compound	symmetry	system	theory	remark	result
Ta$_2$GaC MAX phase	-	uniaxial strain ∥ [1$\bar{1}$00]: +2.4%	DFT-LDA	-	density of states within about 0.2 eV of the Fermi energy 0.413 states/eV per atom
CrFe$_2$Ni	P4/mmm	P = 2.5 GPa	DFT (PBEsol)	doubtful	density of states within about 0.2 eV of the Fermi energy 0.658 states/eV per atom; mean magnitude of the group velocity on the Fermi surface 2.742 10⁵ m/s; spin polarization near the Fermi level -61.46 %; largest atomic spin magnetic moment 1.851 Bohr magnetons
WCo$_2$Cu	I4/mmm	-	HSE06 hybrid DFT	doubtful: a missing or small moment may come from starting with too little spin, or none	density of states within about 0.2 eV of the Fermi energy 0.392 states/eV per atom
Au3CuAg2	C2/m	-	MGGAC	-	density of states within about 0.2 eV of the Fermi energy 0.256 states/eV per atom
BaLaMg2	P4/mmm	-	r2SCAN meta-GGA	-	density of states within about 0.2 eV of the Fermi energy 1.061 states/eV per atom; mean magnitude of the group velocity on the Fermi surface 2.925 10⁵ m/s; arithmetic mean of the Voigt and Reuss shear moduli 14.68 GPa; aggregate Young's modulus Y (VRH) 36.80 GPa; elastic stiffness constant C$_{11}$ 56.07 GPa; elastic stiffness constant C$_{12}$ 0.07 GPa
ZrRuCuZn	Pmmm	-	r2SCAN meta-GGA	-	density of states within about 0.2 eV of the Fermi energy 0.654 states/eV per atom; mean magnitude of the group velocity on the Fermi surface 3.887 10⁵ m/s; direction-averaged Drude plasma frequency 4.782 eV; orientation-averaged ρλ product 10.00 10⁻¹⁶ Ω m²
Ni$_2$MgSb	Fm$\bar{3}$m	-	BEEF-vdW	-	density of states within about 0.2 eV of the Fermi energy 0.451 states/eV per atom; mean magnitude of the group velocity on the Fermi surface 5.920 10⁵ m/s
LaPtSb	P6$_3$mc	-	AM05	-	density of states within about 0.2 eV of the Fermi energy 0.310 states/eV per atom
SrCu3O4	Cmmm	-	TM	-	density of states within about 0.2 eV of the Fermi energy 0.076 states/eV per atom; spin polarization near the Fermi level 41.12 %; largest atomic spin magnetic moment 0.484 Bohr magnetons
TaTi$_2$Mo$_5$	I4/mmm	-	HSE06 hybrid DFT	-	density of states within about 0.2 eV of the Fermi energy 0.771 states/eV per atom; arithmetic mean of the Voigt and Reuss shear moduli 56.19 GPa; aggregate Young's modulus Y (VRH) 155.4 GPa; elastic stiffness constant C$_{11}$ 314.1 GPa; elastic stiffness constant C$_{12}$ 211.7 GPa; elastic stiffness constant C$_{13}$ 155.1 GPa
YV2Ga2	I4/mmm	at 10 GPa	WC	-	density of states within about 0.2 eV of the Fermi energy 0.947 states/eV per atom
CoPt2Cu	Pmmm	-	HISS	-	density of states within about 0.2 eV of the Fermi energy 0.296 states/eV per atom; spin polarization near the Fermi level -17.03 %; largest atomic spin magnetic moment 2.548 Bohr magnetons